RPBE molecular dynamics run on uncovered MgO(100) substrate, one impact of a neutral 50 eV Ar atom, along the surface normal, aimed 0.1 Å off the outermost atom (O), line of flight 0.09 Å from O at the top and 0.10 Å from Mg 2.1 Å down from the top, substrate at 0 K (remark: not checked against measurements; one trajectory, not a mean) finished: number of target bonds broken and not re-formed = 0.00
r²SCAN molecular dynamics run on uncovered TiN(100) substrate, one impact of a neutral 50 eV Ar atom, incident at 75° from the normal, on a line that passes 1.24 Å from N at the top and 1.97 Å from Ti 0.2 Å below the top, slab at 0 K (remark: not checked against measurements; one trajectory, not a mean) finished: number of target bonds broken and not re-formed = 0.00
r²SCAN molecular dynamics run on α-quartz SiO2(0001) with 9.7 geminal silanols per nm² after substituting F for 6.3 OH per nm², one impact of a neutral 25 eV Ar atom, incident along the normal, aimed at a point 0.1 Å from the highest Si atom, on a line that passes 1.10 Å from F 0.1 Å above the top and 1.50 Å from O 0.4 Å below the top, slab at 0 K (remark: not checked against measurements; one trajectory, not a mean) finished: number of target bonds broken and not re-formed = 0.00
r²SCAN molecular dynamics run on hydroxylated m-HfO2(-111) slab, 2.3 OH nm⁻² terminal and 2.3 OH nm⁻² bridging, after exchanging 3.1 OH per nm² for Cl, one impact of a neutral 25 eV Ar atom, perpendicular incidence, aimed 0.1 Å off the highest Hf atom, path 1.87 Å from O (at the top) and 0.10 Å from Hf (1.0 Å below the top), substrate at 0 K (remark: not checked against measurements; one trajectory, not a mean) finished: number of target bonds broken and not re-formed = 0.00
r²SCAN molecular dynamics run on Mo(110) + 0.5 ML O (3-fold hollow, 2×1), one impact of a neutral 50 eV Ar atom, incident at 30° from the normal, on a line that passes 0.18 Å from Mo at the top and 1.82 Å from O 1.1 Å above the top, slab at 0 K (remark: not checked against measurements; one trajectory, not a mean) finished: number of slab bonds broken and not re-formed between the remaining atoms after relaxation = 2, newly formed bond count in the slab among the atoms that remain, after relaxation = 2
r²SCAN molecular dynamics run on H-terminated Si(111) with 5.2 H per nm² replaced by Cl, one impact of a neutral 25 eV Ar atom, along the normal, straight-in line passing 1.16 Å from Cl (z = +2.0 Å) and 1.16 Å from Si (z = −0.1 Å), z from the top, slab at 0 K (remark: not checked against measurements; one trajectory, not a mean) finished: number of slab bonds broken and not re-formed between the remaining atoms after relaxation = 0.00
r²SCAN molecular dynamics run on single-layer WS2 nanosheet, one impact of a neutral 5 eV Cl atom, at normal incidence, lateral offsets 0.49 Å from S at the top and 1.42 Å from W 1.6 Å down from the top, surface at 0 K (remark: not checked against measurements; one trajectory, not a mean) finished: number of target bonds broken and not re-formed = 0.00